Computed values

With scalar-relativistic r²SCAN, we obtain for a neutral Y atom interacting with a neutral Ir atom in vacuum (lowest-energy electronic solution found, classical scattering integral over the repulsive part of the pair potential, Y impact on Ir at rest, energy as E_lab) (remark: not checked against measurements) an elastic stopping cross section at 146 eV of 304 eV Å², an elastic stopping cross section at 439 eV of 619 eV Å², an elastic stopping cross section at 1463 eV of 1220 eV Å² and an elastic stopping cross section at 4388 eV of 2030 eV Å². Calculations on the reaction MoCl5 → MoCl4* + Cl* at a full inhibitor layer of pyrrole (bound by pyrrole → C4H4N* + ½ H2; 4.7 per nm²), less one molecule per cell, on bare W(110) surface (1.48 nm² of surface per supercell) with r²SCAN+rVV10 (remark: not checked against measurements) yield a reaction energy from the separated reactants to the adsorbed products of -2.51 eV. Calculations on Si incorporated on the Sc sublattice in cubic scandium trialuminide (Al3Sc) (Pm-3m) with PBEsol + defect scattering theory (remark: not checked against measurements) yield a Δρ_0/c in the dilute limit of 10.6 μΩ cm per at.%. Calculations on a 5-atom Al cluster on Pt(111) (unreacted with the surface) with PBEsol (remark: the same calculation in r2SCAN+rVV10 missed its lab check) yield an energy of the heaped or upright form less the flat-lying form of 1.71 eV. With r²SCAN+rVV10//rev-vdW-DF2, we obtain for SiH4* → SiH3* + H* on Ru(10-11) (remark: the same calculation in rev-vdW-DF2 missed its lab check; a stray imaginary mode, so a lower structure may lie near; it probably has a faster way to split; no saddle was found on the path; further bonds break past the saddle) a top of the proposed energy profile, referenced to the adsorbed reactant of 0.00 eV and an apparent activation energy along the proposed path, relative to the reactant in the gas phase of -2.57 eV. With rev-vdW-DF2//r²SCAN+rVV10, we obtain for the reaction O-[C5H15N2Si]* + HfCl4 → O-HfCl3* + [C5H15N2Si]Cl at a full inhibitor layer of tris(dimethylamino)(methyl)silane (bound by SiMe(NMe2)3 + H* → SiC5H15N2* + C2H7N; 1.4 per nm²), less one molecule per cell, on a-SiO2 with an OH site density of 4.1 sites/nm² (1.45 nm² of surface per supercell) (remark: not checked against measurements; one patch of a glass that a learned potential made; the slab has a lower form) a transition-state energy referenced to the reactants at infinite separation of 0.55 eV, a transition-state energy relative to the adsorbed state of 1.74 eV, a reaction energy from the separated reactants to the adsorbed products of -0.33 eV and an E(separated products) − E(separated reactants) of 0.53 eV. Calculations on polar orthorhombic (Pca21) ZrO2 with La on 6.25% of the cation sites, Ga on 6.25% of the cation sites and compensating vacancies on 3.12% of the O sites (stress-free, one quasi-random Zr28La2Ga2O62 cell) with r²SCAN+rVV10 (remark: the polar phase is strongly distorted) yield a ρ of 5.974 g/cc and an ω_eff of the polar phonons of 229 cm^-1. Calculations on the gas-phase abstraction MoCl5 + SiCl3 → MoCl4 + SiCl4 with r²SCAN-D4//ωB97X-D3(BJ) (remark: the same calculation in ωB97M-V missed its lab check on transition metals' reaction enthalpies) yield an enthalpy of reaction at 298 K of -241.2 kJ/mol.